Simulation summary

| Compound | Case | Functional | Remark | Result |
|---|---|---|---|---|
| H-adsorbed Cu(111) (θ = 4.6 H/nm², initially adsorbate-free surface) | reaction 1/2 H2(g) → H(surface), lateral cell area of 0.66 nm² | r2SCAN+rVV10 | this method missed its lab check | average reaction energy from zero to this coverage -0.37 eV; mean ΔE_rxn from 1.5 nm⁻² up to this coverage -0.36 eV |
| initially bare rutile SnO2(110), after replacing 1.6 O per nm² by 2 Cl each | reaction O(surface) + Cl2(g) → 2 Cl(surface) + 1/2 O2(g), 1.29 nm² cell | HSE06//r2SCAN+rVV10 | not checked against measurements; sensitive to the slab's thickness | average reaction energy from zero to this coverage -1.39 eV |
| S-adsorbed Ni(111) (θ = 1.6 S/nm², initially adsorbate-free surface) | reaction H2S(g) → S(surface) + H2(g), lateral cell area of 0.62 nm² | RPBE//r2SCAN+rVV10 | r2SCAN+rVV10 missed its lab check; its electronic state is in doubt | average reaction energy from zero to this coverage -1.45 eV |
| initially bare amorphous Al2O3, after adsorbing 5.4 HCl per nm² | reaction HCl(g) → HCl(surface, split or whole), 1.11 nm² cell | (RPA+rSE)@PBEsol//r2SCAN+rVV10 | not checked against measurements; a rebuilt layer, which a real surface needn't reach; one patch of a glass that a learned potential made | average reaction energy from zero to this coverage -1.35 eV |
| initially bare Ir(111), after adsorbing 15.7 S per nm² | reaction 1/2 S2(g) → S(surface), 0.76 nm² cell | RPBE//r2SCAN+rVV10 | r2SCAN+rVV10 missed its lab check; a rebuilt layer, which a real surface needn't reach | average reaction energy from zero to this coverage -0.95 eV; mean ΔE_rxn from 11.8 nm⁻² up to this coverage -0.14 eV |
| H/AlN(101̄0) with 19.4 H atoms nm⁻² adsorbed on the originally clean surface | reaction 1/2 H2(g) → H(surface), lateral cell area of 0.93 nm² | RPBE//r2SCAN+rVV10 | not checked against measurements; a rebuilt layer, which a real surface needn't reach | average reaction energy from zero to this coverage -0.27 eV; mean ΔE_rxn from 13.0 nm⁻² up to this coverage 0.56 eV |
| initially bare monoclinic ZrO2(-111), after replacing 0.8 O per nm² by 2 Cl each | reaction O(surface) + 2 HCl(g) → 2 Cl(surface) + H2O(g), 1.33 nm² cell | RPBE//r2SCAN+rVV10 | not checked against measurements | average reaction energy from zero to this coverage -1.37 eV |
| initially bare CoSi2(111), ending in a Si-Co-Si trilayer, after adsorbing 16.4 F per nm² | reaction F(g) → F(surface), lateral cell area of 1.10 nm² | r2SCAN+rVV10 | not checked against measurements; a rebuilt layer, which a real surface needn't reach; r2SCAN+rVV10's magnetism here may be an artefact | average reaction energy from zero to this coverage -5.06 eV |
| S-adsorbed Al(111) (θ = 7.3 S/nm², initially adsorbate-free surface) | reaction H2S(g) → S(surface) + H2(g), lateral cell area of 0.83 nm² | RPBE//r2SCAN+rVV10 | r2SCAN+rVV10 missed its lab check; a rebuilt layer, which a real surface needn't reach | average reaction energy from zero to this coverage -1.27 eV |
| initially bare (100) surface of TiN after N→O exchange of 1.4 per nm² | reaction N(surface) + H2O(g) + 1/2 H2(g) → O(surface) + NH3(g), lateral cell area of 0.71 nm² | RPBE//r2SCAN+rVV10 | not checked against measurements | average reaction energy from zero to this coverage -0.53 eV |
| Cl-doped monolayer MoS₂, Cl substituting for S at 5.7 nm⁻² | reaction S(surface) + HCl(g) + 1/2 H2(g) → Cl(surface) + H2S(g), lateral cell area of 1.40 nm² | r2SCAN+rVV10 | not checked against measurements; a rebuilt layer, which a real surface needn't reach | average reaction energy from zero to this coverage 1.48 eV; mean ΔE_rxn from 2.9 nm⁻² up to this coverage 1.30 eV |
| clean (101) surface of anatase TiO₂ with 2.6 O nm⁻² exchanged for F at a ratio of 2 F per O | reaction O(surface) + 2 HF(g) → 2 F(surface) + H2O(g), lateral cell area of 1.16 nm² | r2SCAN+rVV10 | not checked against measurements | average reaction energy from zero to this coverage -1.55 eV; mean ΔE_rxn from 1.7 nm⁻² up to this coverage -1.53 eV |